[DFT (r2SCAN)] EuGe2-type CaSi2(01-12) surface: surface energy = 0.9 J/m2
[r2SCAN+rVV10] cubic Hg2GdCa (space group Fm-3m): volume = 26 Å³/atom
[DFT (r2SCAN)] trigonal GdLa2O3 (space group P-3m1): magnetic moment = 0.0 μB/atom
[r2SCAN+rVV10] AgIn2AsTe2 (space group I-4m2): magnetic moment = 0.0 μB/atom
[r2SCAN+rVV10 with independent particles and HSE06's gap, where absorption reaches 1 per μm] tetragonal Ga2SiSe (space group I-42d), gap: HSE06, wavelength: 2000, thickness: 500 (remark: by direct transitions alone, 0.20 eV above the indirect gap): photon energy at which absorption reaches 1 per μm = 1.97 eV
[r2SCAN+rVV10] rhombohedral CaZnC2O6 (space group R-3): density = 3.54 g/cm³, energy above competing phases = 6 meV/atom, cohesive energy = 5.69 eV/atom [observed: density 3.45 g/cm³ (minrecordite)]
[DFT (r2SCAN)] orthorhombic Rh5Ca2B4 (space group Fmmm): calculated band gap = 0.0 eV
[DFT (r2SCAN)] hexagonal Mo15Se19 (space group P63/m): density = 6.17 g/cm³, energy above competing phases = 47 meV/atom, cohesive energy = 4.48 eV/atom, states at Fermi level = 0.50 per eV per atom
[DFT (r2SCAN)] hexagonal Co2Ge (space group P63/mmc), (0001) surface: surface energy = 1.1 J/m2
[DFT (r2SCAN)] tetragonal Ag8Se (space group I4/mmm): density = 9.76 g/cm³, energy above competing phases = 40 meV/atom, cohesive energy = 2.84 eV/atom, states at Fermi level = 0.22 per eV per atom
[DFT (r2SCAN)] orthorhombic RhZr5 (space group Cmcm): bulk modulus = 112 GPa
[hybrid DFT (HSE06)] tetragonal GaAu2BO4 (space group I-4): calculated least direct gap = 0.73 eV
[r2SCAN+U+rVV10] triclinic FeKH4P4O14 (space group P-1): largest atomic moment = 4.09 μB, magnetisation = 0.00 T, lead of parallel spins over the best other order = -2 meV per magnetic atom
[DFT (r2SCAN)] fluorite-type BaF2: density = 4.90 g/cm³, energy above competing phases = -848 meV/atom, cohesive energy = 5.45 eV/atom [observed: density 4.88 g/cm³ (fluorite, single crystal, theoretical (X-ray) density), cohesive energy 367.4 kcal/mol]
[DFT (r2SCAN)] MnSn (space group P6/mmm): shear modulus = 48 GPa, Young's modulus = 115 GPa
[GW (G0W0@HSE06)] monoclinic GaBiSe3 (space group P21/m): calculated band gap = 1.3 eV
[DFT (r2SCAN)] cubic SrBaO2 (space group Fd-3m): volume = 19 Å³/atom
[DFT (r2SCAN)] orthorhombic Cr2V2C3 (space group Cmcm): energy above competing phases = 81 meV/atom, cohesive energy = 5.86 eV/atom, states at Fermi level = 0.53 per eV per atom
[DFT (r2SCAN)] MnNi7 (space group P4/mmm): largest atomic moment = 3.54 μB, magnetisation = 1.15 T, size of the spin polarisation at Fermi level = 73 %, lead of parallel spins over the best other order = 35 meV per magnetic atom
[DFT (r2SCAN)] cubic PtMgLiGe (space group F-43m): calculated band gap = 0.0 eV
[DFT (r2SCAN)] tetragonal Cd3SiO5 (space group P4/nmm): density = 6.35 g/cm³, energy above competing phases = 1 meV/atom, cohesive energy = 4.32 eV/atom
[DFT (r2SCAN)] Ra3SrN2F2 (space group Cm): formation energy = -1.8 eV/atom
[r2SCAN+U] Li4Mn3O8 (space group C2/m): shear modulus = 77 GPa, Young's modulus = 188 GPa
[DFT (r2SCAN)] orthorhombic ZnCd2O3(132) surface (space group Imm2): surface energy = 0.9 J/m2
[r2SCAN+rVV10] chalcopyrite SnZnP2(001) surface (remark: may be polar): surface energy = 1.2 J/m2
[DFT (r2SCAN)] AlTiNbO6 (space group P42nm), (100) surface: surface energy = 1.1 J/m2
[DFT (r2SCAN)] rhombohedral CrCuS2 (space group R3m): shear modulus = 47 GPa, Young's modulus = 123 GPa
[the RPA on formation and cohesion (on r2SCAN's orbitals)] brownmillerite-type In2Sr2O5: cohesive energy by the RPA = 4.64 eV per atom
[DFT (r2SCAN)] TlCr3S5 (space group C2/m): density = 5.00 g/cm³, energy above competing phases = -12 meV/atom, cohesive energy = 4.02 eV/atom
[DFT (r2SCAN)] orthorhombic NbCa2O4(121) surface (space group Pbam) (remark: may be polar): surface energy = 1.0 J/m2
[AFQMC on cohesion (with the RPA's size correction)] InSiSe3 (space group P-31m): cohesive energy by AFQMC = 3.643 eV per atom, share of the cohesive energy that comes from correlation = 46 %
[PBEsol+DMFT at 600 K] monoclinic MnSnP2O8 (space group P21/m): magnetic ions' share of the states at the poorer edge of the gap by DMFT, taken as 0 if there is no gap or a wide band sets it = 2 %